Crystal, System, Method, Remark, Result
gaseous RhS2, name: rhodium disulfide, r2SCAN-D4//ωB97X-D3(BJ), "not checked against measurements; a ground state's spin is unsure; a species has a lower, rearranged form; lacks the spin-orbit correction", vertical IP 8.96 eV; electron affinity E(optimized neutral) − E(optimized anion) 2.69 eV
"slab model of the monoclinic HfO₂ (-111) surface (P21/c, free-standing, 10 cation layers)", bare, r2SCAN+rVV10, not checked against measurements; the k-mesh can miss a band edge, VBM depth below the mean vacuum level of the two faces 6.85 eV; electron affinity referenced to the mean vacuum level of the two surfaces 2.72 eV; calculated band gap (counting any surface states) 4.13 eV